Simulation summary

scalar-relativistic r2SCAN predicts that a pair of neutral Ne atoms in vacuum (lowest-energy electronic state found) has a splitting between the two lowest-energy electron configurations found (R = 0.1 Å) of 0.88 eV, a splitting between the two lowest-energy electron configurations found (R = 0.125 Å) of 0.69 eV, a splitting between the two lowest-energy electron configurations found (R = 0.25 Å) of 0.36 eV, a splitting between the two lowest-energy electron configurations found (R = 0.3 Å) of 0.32 eV, a splitting between the two lowest-energy electron configurations found (R = 0.35 Å) of 0.09 eV and a splitting between the two lowest-energy electron configurations found (R = 0.4 Å) of 0.04 eV.
r2SCAN gives an O atom (neighbours Ga at 1.90 Å (which has 3 O), Zn at 1.97 Å (5 O), Ga at 2.02 Å (4 O), In at 2.19 Å (6 O); 3.03 Å from the defect) at an O vacancy (charge +1; the missing O was bonded to 2 In and 1 Ga; nearest metals Ga at 1.8 Å, In at 2.0 Å, In at 2.5 Å, Ga at 3.5 Å and In at 3.5 Å) in a-InGaZnO4 model prepared by cooling at 270 K/ps (remark: not checked against measurements; a learned potential made the glass; this form is never the stable one in HSE06) an isotropic ¹⁷O hyperfine constant a_iso of -48.4 MHz, a smallest-magnitude principal value of the ¹⁷O hyperfine tensor of -39.6 MHz, a principal ¹⁷O hyperfine coupling constant of intermediate magnitude of -39.7 MHz and a principal ¹⁷O HFCC (largest in magnitude) of -65.9 MHz.
rev-vdW-DF2//r2SCAN+rVV10 gives the reaction SiH2Br2(g) → SiH2Br* + Br* (dissociative adsorption) at the two atoms of one dimer (bare Si and bare Si) on otherwise Cl-covered Si(001)-2×1 (2.36 nm² cell) (remark: not checked against measurements) a binding energy of the reactant to the surface (negative if bound) of -0.83 eV and an energy of reaction from isolated reactants to product of -2.26 eV.
r2SCAN-D4//PBE0-D3(BJ) predicts that the gas-phase reaction SiH3(iPr) → SiH3 + iPr has a bond dissociation enthalpy at 298 K of 302.9 kJ/mol.